Calculations on Ba4Pt3Zn (space group Pmm2) with DFT-r2SCAN yield a DOS at the Fermi level (SOC included) of 0.52 per eV per atom.

Calculations on Hf2Ni4ZnAl (space group P-3m1) with DFT-r2SCAN yield a DOS at the Fermi level (SOC included) of 0.65 per eV per atom and a cohesive energy including spin-orbit coupling of 4.96 eV atom⁻¹.

Calculations on TaNb5C6 (space group C2/m) with DFT-r2SCAN yield a DOS at the Fermi level (SOC included) of 0.33 per eV per atom and a cohesive energy including spin-orbit coupling of 7.73 eV atom⁻¹.

Calculations on TiNbPdAu (space group P4mm) with DFT-r2SCAN yield a DOS at the Fermi level (SOC included) of 0.47 per eV per atom.

Calculations on Pd12Pt3Ag (space group P4/mmm) with DFT-r2SCAN yield a DOS at the Fermi level (SOC included) of 1.40 per eV per atom.

Calculations on TaNb4Ni4P4 (space group I4/m) with DFT-r2SCAN yield a DOS at the Fermi level (SOC included) of 0.41 per eV per atom and a cohesive energy including spin-orbit coupling of 5.90 eV atom⁻¹.

Calculations on HfPd12In3 (space group P4/mmm) with DFT-r2SCAN yield a DOS at the Fermi level (SOC included) of 0.56 per eV per atom.

Calculations on TiZn2Sn (space group P4/mmm) with DFT-r2SCAN yield a DOS at the Fermi level (SOC included) of 0.30 per eV per atom.

Calculations on Hf2TiNi3PdAs4 (space group Pm) with DFT-r2SCAN yield a DOS at the Fermi level (SOC included) of 0.12 per eV per atom.

Calculations on Ba2MgPtO6 (space group Fm-3m) with DFT-r2SCAN yield a DOS at the Fermi level (SOC included) of 0.33 per eV per atom.

Calculations on La2Pt4CuP3 (space group P-4m2) with DFT-r2SCAN yield a DOS at the Fermi level (SOC included) of 0.41 per eV per atom and a cohesive energy including spin-orbit coupling of 5.26 eV atom⁻¹.

Calculations on Ca2Au3ZnGe4 (space group P-4m2) with DFT-r2SCAN yield a DOS at the Fermi level (SOC included) of 0.30 per eV per atom.

Calculations on PdCuAu2 (space group Fm-3m) with DFT-r2SCAN yield a DOS at the Fermi level (SOC included) of 0.30 per eV per atom.

With DFT-r2SCAN, we obtain for W2Mo3Si3 (space group Ibam) a DOS at the Fermi level (SOC included) of 0.48 per eV per atom.

With DFT-r2SCAN, we obtain for Ca2PtGa3 (space group Cm) a DOS at the Fermi level (SOC included) of 0.31 per eV per atom.

With DFT-r2SCAN, we obtain for Au5In4Ge (space group P1) a DOS at the Fermi level (SOC included) of 0.33 per eV per atom.

Calculations on ScPd2Au8 (space group C2/m) with DFT-r2SCAN yield a DOS at the Fermi level (SOC included) of 0.39 per eV per atom.

With DFT-r2SCAN, we obtain for Li2YPaSe4 (space group P2/m) a DOS at the Fermi level (SOC included) of 0.22 per eV per atom.

With DFT-r2SCAN, we obtain for Hf2ZrCo (space group P4/mmm) a DOS at the Fermi level (SOC included) of 0.80 per eV per atom and a cohesive energy including spin-orbit coupling of 5.74 eV atom⁻¹.

With DFT-r2SCAN, we obtain for La6Rh3Te (space group P2_1/m) a DOS at the Fermi level (SOC included) of 0.68 per eV per atom.

Calculations on LaPd2Sb2 (space group I4/mmm) with DFT-r2SCAN yield a DOS at the Fermi level (SOC included) of 0.32 per eV per atom.

Calculations on LaAuSi3 (space group I4mm) with DFT-r2SCAN yield a DOS at the Fermi level (SOC included) of 0.29 per eV per atom.

Calculations on Lu4Ir7Ge6 (space group Im-3m) with DFT-r2SCAN yield a DOS at the Fermi level (SOC included) of 0.32 per eV per atom.

Calculations on CoNi5Ir2 (space group Pbam) with DFT-r2SCAN yield a DOS at the Fermi level (SOC included) of 1.03 per eV per atom and a cohesive energy including spin-orbit coupling of 5.02 eV atom⁻¹.